{"compound": "Sr3NdO4", "space_group": "Pm-3m", "method": "r²SCAN, from the optical spectrum", "plasma frequency ωp of the free electrons [eV]": 3.86}
{"compound": "AlPt2O2", "space_group": "P-3m1", "system": "(0001) surface", "method": "r2SCAN", "surface energy γ [J m⁻²]": 1.0}
{"compound": "Nb2Ti", "space_group": "P21/m", "system": "(010) surface", "method": "r²SCAN+rVV10", "surface energy γ [J m⁻²]": 2.4}
{"compound": "SnKCs3O4", "space_group": "P21/c", "method": "HSE06", "computed band gap [eV]": 4.0}
{"compound": "PdLu2Si3", "space_group": "Pmma", "method": "r2SCAN", "crystal density [g cm⁻³]": 8.16, "signed distance to the hull of all other phases (positive above) [meV per atom]": -29, "cohesive energy per atom [eV per atom]": 5.32, "D(EF) [per eV per atom]": 0.33}
{"compound": "TeS2", "space_group": "R-3m", "method": "r²SCAN+D4", "ΔEf [eV per atom]": 0.1}
{"compound": "Y3LaPbGe3O13", "space_group": "P63", "system": "(0001) surface", "method": "r2SCAN", "remark": "may be polar", "surface energy γ [J m⁻²]": 1.1}
{"compound": "TiZrN", "space_group": "Pmmn", "method": "r2SCAN", "rigidity modulus [GPa]": 93, "Young modulus [GPa]": 235}